Calculated properties

| Crystal | Functional | Remark | Singlet TS enthalpy at 298 K with respect to the isolated reactants (step 2 of 2) [kJ mol⁻¹] |
|---|---|---|---|
| ligand redistribution Ta(CH3O)5(g) + SiH2Cl2(g) → Ta(CH3O)4Cl(g) + SiH2ClOCH3(g) | ωB97M-V//ωB97X-D3(BJ) | not checked against measurements | -37.8 |